Computed values

Q: What does r2SCAN+D4 give for BiXeF₇ [P2₁/m]?
A: The net moment is 0.00 μB per atom.

Task: estimate the r2SCAN+rVV10 result for InClF2 [P42/mnm].
Answer: bulk modulus 45 GPa

Q: What does r²SCAN give for PbIF [P4/nmm]?
A: The energy of formation is -1.67 eV per atom.

Task: estimate the r²SCAN result for NiFe(CN)₄ [Cmmm].
Answer: calculated band gap 1.10 eV

Task: estimate the r2SCAN+rVV10 result for PbSiAs2 [I-42d].
Answer: density 6.49 g/cm³ and cohesive energy 3.52 eV/atom

Q: What does PBEsol+U+V (U and V by linear response) give for rhombohedral LaFeO3 [R-3c] (element: Fe)?
A: The largest moment of an atom by PBEsol+U+V is 3.87 μB.

Q: What does r²SCAN give for YRhP [P6̄2m]?
A: The density is 7.21 g/cm³, the energy above competing phases is 66 meV/atom and the states at Fermi level is 0.64 per eV per atom.

Task: estimate the r2SCAN+rVV10 result for CaCu₂S₂ [Pnnm].
Answer: net moment 0.00 μB per atom

Q: What does r²SCAN give for Ba2SrWO6 [I4/m]?
A: The density is 6.74 g/cm³, the energy above competing phases is -38 meV/atom and the cohesive energy is 6.08 eV/atom.

Q: What does r²SCAN give for Sr5Mn5Zn4Ge10 [I-4]?
A: The net moment is 0.86 μB per atom.

Q: What does GGA-PBE give for PrOs2B2 [Fddd]?
A: The volume is 15.4 Å³ per atom.

Task: estimate the r²SCAN result for CuAuO2 [C2/m].
Answer: calculated band gap 0.00 eV

Task: estimate the vdW-DF3-opt2 result for BiSeBr [Pnma].
Answer: volume 29.5 Å³ per atom

Task: estimate the r²SCAN result for B6P [R-3m].
Answer: net moment 0.00 μB per atom

Q: What does r2SCAN+rVV10 give for Ba₂NiC₂Te [P2/c]?
A: The energy of formation is -0.76 eV per atom.

Q: What does HSE give for AcCmO3 [P3m1]?
A: The calculated band gap is 4.80 eV.

Task: estimate the r²SCAN result for YbHBr [P4/nmm].
Answer: volume 19.7 Å³ per atom

Q: What does r²SCAN give for GdAu₂In₇ [I4/mmm]?
A: The net moment is 0.71 μB per atom.

Q: What does GGA-PBE give for Sr₂Pt [Pnnm]?
A: The density is 5.38 g/cm³, the energy above competing phases is 16 meV/atom, the cohesive energy is 3.57 eV/atom and the states at Fermi level is 0.25 per eV per atom.

Task: estimate the r2SCAN+U result for MnBr₂ [P1̄].
Answer: volume 28.8 Å³ per atom

Task: estimate the GGA-PBE result for Eu₂AlF₇ [C2/m].
Answer: volume 16.3 Å³ per atom

Q: What does G0W0@r2SCAN give for Cs₂ThCl₆ [P3̄m1] (start: r²SCAN)?
A: The least direct gap by G0W0 from r2SCAN is 7.91 eV and the excess of the least direct gap over the band gap by G0W0 from r2SCAN is 0.00 eV.

Q: What does r²SCAN give for Y3SbTe2Cl2 [Cmmm]?
A: The volume is 32.6 Å³ per atom.

Task: estimate the GGA-PBEsol result for CoAlSi [Pnma].
Answer: energy of formation -0.52 eV per atom